DFT results

HSE06 ΔSCF on r2SCAN+rVV10 geometries run on α-cristobalite-type SiO₂(101) with 4.9 CH₃/nm² attached to surface silicon atoms, F atom (bonded to Si of the surface) of reacted ClF3 (split into ClF (with no bond to the surface), CH3F (with CH3 from the slab, with no bond to the surface) and F (on Si)), 0.61 nm⁻² coverage (remark: not checked against measurements; other products may be lower) finished: F 1s core-electron binding energy (CEBE) shift referenced to the mean CEBE of the inequivalent F atoms attached to Cl in an isolated ClF₃ molecule = -1.36 eV